initially bare TiN(100), with N replaced by O at 11.2 per nm², recoil ejection of TiO from the surface, outward-normal kick to the whole TiO group incl. shared ligands, 4 Ti-O and 3 O-Ti bonds to the surface, Ti 0.88 Å below the highest atom, 0.71 nm² cell, 0 K
functional: r²SCAN molecular dynamics
remark: not checked against measurements; the threshold for a recoil of one of its atoms alone could be quite different
threshold recoil energy (at which the Ti leaves as Ti): 7.14 eV

a-HfO2 with OH at 6.7 per nm², then bromine-substituted (Br for OH, 6.7 per nm²), recoil ejection of HfBr2 from the surface, collective outward surface-normal kick of HfBr2, 2 Hf-O and 1 Hf-Br substrate bonds, Hf 2.07 Å below the highest atom, 1.19 nm² cell, 0 K
functional: r²SCAN molecular dynamics
remark: not checked against measurements; it probably comes clear as an ion, and the cost of making it neutral is counted; may be off, as the trajectory didn't conserve energy well; the fragment may still share charge with the slab where its flight was stopped; a learned potential made the glass; the threshold for a recoil of one of its atoms alone could be quite different
Eth for ejection of Hf as HfBr3O: 11.2 eV

F/Ge(100) at a coverage of 15.6 nm⁻² (substrate initially bare with p(2×2) buckled dimers), recoil ejection of GeF3 from the surface, GeF3 recoiling as a unit along the outward normal, bound to the surface by 1 Ge–Ge bond, its Ge initially 1.12 Å below the uppermost atom, 1.28 nm² supercell at 0 K
functional: r²SCAN molecular dynamics
remark: this method missed its lab check on differences between elements' cohesive energies; the threshold for a recoil of one of its atoms alone could be quite different
threshold recoil energy: 3.63 eV
threshold recoil energy normalized to the frozen-atom removal energy: 1.27

H/Si(100) at a coverage of 6.8 nm⁻² (substrate initially bare with p(2×2) buckled dimers), recoil ejection of H from the surface, outermost H coordinated to 1 Si of the surface, kicked straight out along the normal, lateral cell area 1.18 nm², 0 K
functional: r²SCAN molecular dynamics
remark: this method missed its lab check on differences between elements' cohesive energies
threshold recoil energy: 3.61 eV
threshold recoil energy normalized to the frozen-atom removal energy: 1.03

N-modified Mo(110) (4.8 N nm⁻² added to the bare surface), recoil ejection of Mo from the surface, kick along the outward normal to Mo, 10 Mo-Mo and 2 Mo-N bonds to the surface, 0.94 Å below the highest atom, 0.84 nm² cell at 0 K
functional: r²SCAN molecular dynamics
remark: this method missed its lab check on differences between elements' cohesive energies; it probably has to squeeze past another atom
threshold recoil energy: 10.2 eV
threshold recoil energy normalized to the frozen-atom removal energy: 1.19

F-modified Al(111) (1.2 F nm⁻² added to the bare surface), recoil ejection of F from the surface, outermost F coordinated to 1 Al of the surface, kicked straight out along the normal, lateral cell area 0.83 nm², 0 K
functional: r²SCAN molecular dynamics
remark: this method missed its lab check on differences between elements' cohesive energies; the fragment may still share charge with the slab where its flight was stopped
threshold recoil energy: 6.31 eV
threshold recoil energy normalized to the frozen-atom removal energy: 1.20

H-modified W(110) (10.6 H nm⁻² added to the bare surface), recoil ejection of WH from the surface, outward-normal kick to the whole WH group incl. shared ligands, 10 W-W, 2 W-H and 2 H-W bonds to the surface, W 1.06 Å below the highest atom, 0.85 nm² cell, 0 K
functional: r²SCAN molecular dynamics
remark: this method missed its lab check on differences between elements' cohesive energies; it probably has to squeeze past another atom
threshold recoil energy (at which the W leaves as W): 11.2 eV